DFT results

r²SCAN predicts that a Ga atom (neighbours O at 1.78, 1.89 and 1.90 Å; H at 1.58 Å; nearest metal Zn at 3.07 Å; 1.58 Å from the defect) at an O vacancy holding one H (charge -1; as H on metal; the missing O was bonded to 1 In, 2 Ga and 1 Zn; nearest metals Ga at 1.8 Å, In at 2.5 Å, Ga at 2.5 Å, Zn at 2.7 Å and Zn at 2.9 Å) in amorphous InGaZnO4 of low density (5.53 g/cm³) (remark: such values missed their lab check; a learned potential made the glass; it may ionize in a larger cell; metals trap two of the electrons, and in HSE06 such forms are almost never as stable as charge +1; includes a lasting rearrangement of the glass) has a ⁷¹Ga NMR quadrupolar coupling parameter C_Q of -25.4 MHz and an asymmetry parameter of the nuclear quadrupole interaction of 0.34.

r²SCAN predicts that a Ga atom (with a share of the trapped electrons; neighbours O at 1.88, 1.97 and 1.99 Å; nearest metal Ga at 2.67 Å; 1.55 Å from the defect) at an O vacancy (charge 0; the missing O was bonded to 3 Ga; nearest metals Ga at 1.5 Å, Ga at 1.6 Å, Ga at 2.2 Å, Ga at 3.4 Å and Ga at 3.5 Å) in Ga<sub>2</sub>O<sub>3</sub> in the amorphous phase (remark: such values missed their lab check; a learned potential made the glass) has a ⁷¹Ga NMR quadrupolar coupling parameter C_Q of -26.7 MHz and an asymmetry parameter of the nuclear quadrupole interaction of 0.37.

LAK on r²SCAN geometries predicts that a Ga atom (bonded to 6 O at 1.94 to 2.20 Å) in amorphous In-Ga-Zn oxide (In:Ga:Zn = 5:1:3) (defect-free, quenched sample 4) (remark: such values missed their lab check; a learned potential made the glass) has a ⁷¹Ga NMR quadrupolar coupling parameter C_Q of 15.0 MHz.

r²SCAN predicts that a Ga atom (bonded to 5 O; 3.64 Å from the defect) at an O vacancy (charge 0; the missing O was bonded to 3 Ga; nearest metals Ga at 1.4 Å, Ga at 1.6 Å, Ga at 3.3 Å, Zn at 3.3 Å and Zn at 3.3 Å) in amorphous In-Ga-Zn oxide (In:Ga:Zn = 1:3:2) (remark: such values missed their lab check; a learned potential made the glass) has a ⁷¹Ga NMR quadrupolar coupling parameter C_Q of -17.7 MHz and an asymmetry parameter of the nuclear quadrupole interaction of 0.49.

HSE06 on r²SCAN geometries predicts that a Ga atom (bonded to 4 O; 2.32 Å from the defect) at interstitial H (charge +1; as a hydroxyl; nearest metals Ga at 2.3 Å, Ga at 2.4 Å, Ga at 2.6 Å, Zn at 2.7 Å and In at 2.7 Å) in In-Ga-Zn oxide (amorphous, 2:2:1 metal atomic ratio) (remark: such values missed their lab check; a learned potential made the glass) has a ⁷¹Ga NMR quadrupolar coupling parameter C_Q of 19.8 MHz.